With PBE0-D3(BJ)//ωB97X-D3(BJ), we obtain for the gas-phase ion-pair formation e⁻ + CrCp(NH2) → CrCp⁺ + NH2⁻ + e⁻ (remark: not checked against measurements) a thermochemical onset at 0 K of 9.38 eV.

Calculations on the Sn–Nb complex (SnHf–NbHf) in monoclinic hafnia in P2$_{1}$/c, no. 14 (charge 0, spin 1/2, about C1 symmetry, nucleus: O with 3 Hf at 2.14 to 2.25 Å and 1 Sn at 2.21 Å, 4.0 Å from the atom with the most spin) with HSE06 yield an isotropic hyperfine parameter a for ¹⁷O of -4.91 MHz, a ¹⁷O anisotropic HFCC A$_{aniso}$ (A∥ = A$_{iso}$ + 2A_aniso) of -0.74 MHz, a nuclear quadrupole coupling constant of ¹⁷O of -2.06 MHz, an EFG asymmetry (V$_{xx}$ − V$_{yy}$)/V$_{zz}$ of 0.25, a Voronoi atomic spin population ρ of 0.005 electrons and a spin-up minus spin-down s occupation in the atom's PAW sphere of 0.001 electrons.